Calculated properties

Within r2SCAN, PbTi(BO3)2 (0001) [R-3] (remark: may be polar) is found to have a surface energy of 1.55 J/m2.